{"compound": "Al₂O₃-covered GaN(0001)", "system": "O atom (bonded to 3 Al at 1.85 to 1.89 Å; 2.8 Å from the defect's centre; 3.5 Å into the amorphous Al2O3 from the interface at the N face (000-1) of GaN) at interstitial H (charge +1; 5.3 Å into the amorphous Al2O3 from the interface at the N face (000-1) of GaN) in a stack", "method": "r2SCAN ΔSCF on HSE06 geometries", "remark": "atoms' shifts narrowly missed their lab check; one small model of the interface; the glass has partly ordered; includes a wider rearrangement of the stack", "O 1s XPS peak shift toward higher binding energy from the average position inside the amorphous Al₂O₃ before the defect is introduced [eV]": 0.68}
{"compound": "amorphous Ga-Zn oxide (Ga:Zn = 1:2)", "system": "O atom (neighbours Zn at 1.90 Å (which has 4 O), Zn at 1.96 Å (4 O), Zn at 2.01 Å (3 O), Zn at 2.06 Å (5 O); 3.57 Å from the defect) at an O vacancy holding one H (charge -1; as H on metal; the missing O was bonded to 1 Ga and 3 Zn; nearest metals Zn at 1.8 Å, Zn at 1.9 Å, Zn at 1.9 Å, Ga at 2.3 Å and Zn at 3.2 Å)", "method": "r2SCAN ΔSCF", "remark": "not checked against measurements; a learned potential made the glass; metals trap two of the electrons, and in HSE06 such forms are almost never as stable as charge +1; without the cell's charged background, about 0.2 eV higher per unit of positive charge", "O 1s core-level shift (CLS) from the mean O binding energy in the pristine film [eV]": -0.87}
{"compound": "m-phase HfO₂(001) on an amorphous SiO₂ layer", "system": "O atom (bonded to 1 Al at 1.90 Å and 2 Hf at 2.15 to 2.19 Å; bonded to the added Al; 1.8 Å into the monoclinic HfO2 from the interface) at an O vacancy with 2 Al in place of 2 Hf beside it (charge -2; 1.3 Å into the monoclinic HfO2 from the interface) in a stack", "method": "HSE06 ΔSCF", "remark": "atoms' shifts narrowly missed their lab check; one small model of the interface; includes a wider rearrangement of the stack", "O 1s binding energy shift with respect to the average peak position within the monoclinic HfO₂ without the defect [eV]": -0.94}
{"compound": "SiO₂/Si(110)", "system": "O atom (bonded to 2 Si at 1.63 to 1.65 Å with an angle of 124°; 2.6 Å from the defect's centre; 5.9 Å into the amorphous SiO2 from the interface) at an O vacancy (charge 0; 3.4 Å into the amorphous SiO2 from the interface) in a stack", "method": "r2SCAN ΔSCF on HSE06 geometries", "remark": "atoms' shifts narrowly missed their lab check; one small model of the interface", "O 1s core-level shift (CLS) referenced to the same atom in the defect-free cell [eV]": -0.35}
{"compound": "bare AlN(10-10)", "system": "O atom (bonded to C, and to Al of the surface; O-C 1.21 Å, O-surface Al 1.87 Å; one of 2 alike) of intact adsorbed Mo(CO)6, coverage 1.08 per nm²", "method": "HSE06 ΔSCF on r2SCAN+rVV10 geometries", "remark": "not checked against measurements; a bond of the surface opens", "core-level O 1s binding-energy shift relative to O bonded to C in gaseous hexacarbonylmolybdenum [eV]": -1.81}
{"compound": "Al2O3 on Ge(001)", "system": "O atom (bonded to 3 Al at 1.70 to 1.87 Å; 2.5 Å from the defect's centre; 3.1 Å into the amorphous Al2O3 from the interface) at an O vacancy (charge 0; 3.5 Å into the amorphous Al2O3 from the interface) in a stack", "method": "r2SCAN ΔSCF on HSE06 geometries", "remark": "atoms' shifts narrowly missed their lab check; one small model of the interface", "O 1s core-level shift (CLS) referenced to the same atom in the defect-free cell [eV]": 0.40}
{"compound": "4H-SiC/SiO₂ heterostructure formed on the polar faces", "system": "O atom (bonded to 3 Si at 1.74 to 1.81 Å; 4.7 Å from the defect's centre; 5.6 Å into the amorphous SiO2 from the interface at the C face (000-1) of 4H-SiC) at an O vacancy (charge +2; 2.5 Å into the amorphous SiO2 from the interface at the C face (000-1) of 4H-SiC) in a stack", "method": "HSE06 ΔSCF", "remark": "atoms' shifts narrowly missed their lab check; one small model of the interface; atoms move off their sites; not converged with the cell's size", "O 1s XPS peak shift toward higher binding energy from the average position inside the amorphous SiO₂ before the defect is introduced [eV]": 2.98}
{"compound": "ZB InP", "system": "P–O defect pair (P_In–O_P), charge +1, atom: O with 3 In at 2.17 Å, part of the defect", "method": "r2SCAN ΔSCF", "remark": "such values missed their lab check; one k-point can split like atoms by about 0.3 eV", "O 1s core-level binding energy shift relative to substitutional O on the P site in charge state +1 [eV]": -0.75, "O 1s initial-state CLS vs. O_P (q = +1) [eV]": -1.11, "core-hole screening contribution to the O 1s binding-energy shift with respect to substitutional O_P with charge +1 [eV]": 0.36}
{"compound": "a-InGaO (In:Ga = 1:5)", "system": "O atom (neighbours Ga at 1.84 Å (which has 4 O), In at 2.13 Å (5 O), In at 2.18 Å (6 O); 2.51 Å from the defect) at an O vacancy (charge 0; the missing O was bonded to 1 In and 2 Ga; nearest metals Ga at 1.5 Å, Ga at 1.7 Å, In at 2.2 Å, Ga at 3.5 Å and Ga at 3.6 Å)", "method": "LAK ΔSCF on r2SCAN geometries", "remark": "not checked against measurements; a learned potential made the glass", "O 1s core-level shift (CLS) from the mean O binding energy in the pristine film [eV]": -0.06}
{"compound": "a-InZnO (In:Zn = 2:1)", "system": "O atom (of a hydroxyl; neighbours Zn at 2.01 Å (which has 5 O), Zn at 2.15 Å (5 O), In at 2.19 Å (6 O); H at 0.965 Å; 0.96 Å from the defect) at interstitial H (charge -1; as a hydroxyl; nearest metals Zn at 2.4 Å, In at 2.5 Å, Zn at 2.8 Å, Zn at 2.8 Å and Zn at 2.9 Å)", "method": "HSE06 ΔSCF on r2SCAN geometries", "remark": "a learned potential made the glass; it may ionize in a larger cell; metals trap two of the electrons, and in HSE06 such forms are almost never as stable as charge +1; includes a lasting rearrangement of the glass; without the cell's charged background, about 0.2 eV higher per unit of positive charge", "O 1s core-level shift (CLS) from the mean O binding energy in the pristine film [eV]": 1.34}
{"compound": "amorphous Ga-Zn oxide (Ga:Zn = 5:1)", "system": "O atom (neighbours Ga at 1.80 Å (which has 4 O), Ga at 1.81 Å (4 O); 3.35 Å from the defect) at an O vacancy (charge 0; the missing O was bonded to 3 Ga; nearest metals Ga at 1.5 Å, Ga at 1.7 Å, Ga at 2.4 Å, Ga at 3.1 Å and Ga at 3.4 Å)", "method": "HSE06 ΔSCF on r2SCAN geometries", "remark": "not checked against measurements; a learned potential made the glass", "O 1s core-level shift (CLS) from the mean O binding energy in the pristine film [eV]": -0.85}
{"compound": "monoclinic HfO₂", "space_group": "P2₁/c, #14", "system": "H–Sc defect pair (Hᵢ–Sc_Hf), charge 0, atom: O with 1 H at 0.99 Å, 2 Hf at 2.16 to 2.24 Å and 1 Sc at 2.19 Å, 1.0 Å from the defect", "method": "HSE06 ΔSCF on r2SCAN geometries", "remark": "such values missed their lab check", "ΔE_B(O 1s) relative to the same site in the perfect lattice [eV]": 1.95, "O 1s binding energy minus its site-averaged value in the defect-free lattice [eV]": 1.69}